DFT results

crystal & system & method & remark & result \\
\hline
amorphous SiO2 with 4.1 OH per nm² & tetrakis(dimethylamido)hafnium adsorbed on a full inhibitor layer of acetic acid (bound by AcOH + OH* → C2H3O2* + H2O; 3.4 per nm²), 1.45 nm² cell, gas at 10 Pa & transition-state theory on optB88-vdW//r²SCAN+rVV10 & not checked against measurements; one patch of a glass that a learned potential made; the slab has a lower form; with estimated vibrations & log10 θ$_{mol}$,eq (fractional, non-reactive) at 250 °C -7.1 \\
non-crystalline Si$_3$N$_4$ with 4.3 surface NH$_2$ and 4.3 surface NH per square nanometer & MoO2Cl2 adsorbed on a full inhibitor layer of phenol (bound by phenol → C6H5O* + H*; 1.7 per nm²), less one molecule per cell,, 1.16 nm² surface unit cell, gas-phase pressure of 10 Pa & transition-state theory on optB88-vdW//r²SCAN+rVV10 & not checked against measurements; one patch of a glass that a learned potential made; the slab has a lower form; with estimated vibrations & log10 θ$_{mol}$,eq (fractional, non-reactive) at 400 °C -3.9 \\